r2SCAN+rVV10 predicts that a surface Si atom (bonded to 3 Co and 3 Si, and to Cl of the adsorbate; level with the adsorbate-free surface's top heavy atom; one of 2 alike) beside reacted BCl3 (split into BCl2 (on Co and Si) and Cl (on Co and Si)) on CoSi$_2$(111) (bare, Si-Co-Si termination) (surface coverage 0.91 nm⁻²) (remark: other products may be lower) has a d$_{min}$(Si–Co) of 2.24 Å, a longest Si–Co bond of 2.30 Å, a Si-Si bond length (min) of 2.57 Å, a maximum Si–Si bond length of 2.60 Å and a surface–adsorbate Si–Cl bond length of 2.43 Å.